We ran HSE06 ΔSCF on r2SCAN+rVV10 geometries on a C atom (bonded to H, 2 C and Mg; one of 5 alike) of intact adsorbed MgCp2 on OH-terminated m-ZrO<sub>2</sub>(-111) (4.5 bridging OH nm⁻²) (at a coverage of 0.75/nm²) (remark: its lab check passed, but had no case like this; partly dissociated, with a bond stretched by over 18%; a bond of the surface opens) and found that its binding energy E<sub>b</sub> of the carbon 1s level with respect to the vacuum level of the surface without adsorbates (calibrated to one measured line) is 288.15 eV. We ran r2SCAN ΔSCF on a complex of a substitutional N atom and a substitutional Be atom (NC–BeC) in cubic diamond (carbon) (charge -1, atom: C with 3 C at 1.51 Å and 1 Be at 1.64 Å, 1.6 Å from the defect) (remark: such values missed their lab check; one k-point can split like atoms by about 0.3 eV) and found that its C 1s binding energy shift with respect to the pristine bulk is -3.35 eV, its initial-state contribution to the C 1s core-level shift relative to the perfect crystal is -3.48 eV and its final-state relaxation contribution to the C 1s BE shift from the perfect-lattice value is 0.13 eV. We ran HSE06 on a complex of a substitutional Li impurity at the Zn site and a substitutional F impurity at the O site (LiZn–FO) in indium gallium zinc oxide (space group P2/m) (cation-ordered cell, O site with 3 In + 1 Zn neighbours and average bond length 2.12 Å, M = 2 μB at charge +2, M = 1 μB at charge +1) (remark: one charge would lose its carrier to a band; from an extrapolated curve; such barriers missed their lab check, and real ones can be far lower) and found that its classical electron capture barrier at charge +2 from the configuration coordinate diagram is 0.73 eV, its electron capture barrier from Marcus theory (initial charge state +2) is 1.02 eV, its classical barrier for hole capture at charge state +1 (configuration-coordinate diagram) is 0.30 eV and its Marcus activation energy for hole capture by the defect in charge state +1 is 0.30 eV. We ran RPBE on r2SCAN geometries on Sb impurity in hafnium(III) nitride (space group Fm-3m) (element-rich limits at μ<sub>i</sub> = μ<sub>i</sub>(pure element) or where a vacancy formation energy reaches zero, other compounds neglected) (remark: not checked against measurements) and found that its equilibrium interstitial diffusion activation energy Q in the Hf-rich limit, measured from its lowest-energy site is 8.84 eV and its equilibrium interstitial diffusion activation energy Q in the N-rich limit, measured from its lowest-energy site is 9.60 eV.